| crystal | space group | theory | result |
|---|---|---|---|
| MgBe3Si4N8 | P21, #4 | DFT-r2SCAN | net moment 0.00 μB per atom |
| BaGe2 | P63/mmc | DFT-r2SCAN | energy of formation -0.59 eV per atom |
| rhombohedral La2NiMnO6 | - | r2SCAN+U | energy of formation -2.84 eV per atom |
| ordered Zr0.5Ti0.5F3 | Fm-3m, #225 | DFT-HSE06 | largest atomic moment 1.40 μB; magnetisation 0.00 T; lead of parallel spins over the best other order -2 meV per magnetic atom |
| K2Be5H12 | P1, #1 | DFT-r2SCAN | density 1.15 g/cm³; energy above competing phases 0 meV/atom; cohesive energy 2.76 eV/atom |
| Pd2CuGa | I4/mmm | DFT-r2SCAN | energy of formation -0.48 eV per atom |
| KCdAs | P63/mmc, #194 | DFT-r2SCAN | density 4.21 g/cm³; energy above competing phases 20 meV/atom; cohesive energy 2.14 eV/atom |
| RbXeF7 | Cm, #8 | DFT-r2SCAN | energy of formation -1.27 eV per atom |
| Mn2FeAsO6 | R3, #146 | r2SCAN+U | density 5.27 g/cm³; energy above competing phases 31 meV/atom |
| Li2AuF5 | I4/m | DFT-r2SCAN | energy of formation -2.15 eV per atom |
| MgTiN2 | R-3m, #166 | DFT-HSE06 | theoretical least direct gap 2.57 eV |
| elpasolite Rb2NaScF6 | - | DFT-HSE06 | net moment 0.00 μB per atom |
| Sr2NiFeO6 | I4/mmm | DFT-r2SCAN | volume 11.0 Å³ per atom |
| Li2MnTeO6 | P-31c, #163 | r2SCAN+rVV10 | net moment 0.00 μB per atom |
| Mn2OCl2 | F222, #22 | DFT-r2SCAN | density 3.22 g/cm³; energy above competing phases 66 meV/atom; cohesive energy 4.04 eV/atom |
| SrYb2(PO4)2 | R-3m | r2SCAN+rVV10 | volume 11.8 Å³ per atom |